formula, case, method, remark, ¹¹⁵In quadrupolar coupling constant C_Q [MHz]
amorphous InGaZnO₄ cooled from the melt at 270 K/ps, "In atom (bonded to 5 O at 2.04 to 2.26 Å), defect-free, quenched sample 4", r2SCAN with semicore states, "such values missed their lab check, which had only other elements; a learned potential made the glass", -214
amorphous ternary oxide containing indium and gallium in a mole ratio of 1 to 1, "In atom (bonded to 5 O; 2.94 Å from the defect) at interstitial H (charge -1; as a hydroxyl; nearest metals Ga at 2.4 Å, Ga at 2.4 Å, Ga at 2.6 Å, In at 2.9 Å and In at 3.1 Å)", HSE06 on r2SCAN geometries, "such values missed their lab check, which had only other elements; a learned potential made the glass; it may ionize in a larger cell; metals trap two of the electrons, and in HSE06 such forms are almost never as stable as charge +1; includes a lasting rearrangement of the glass", -367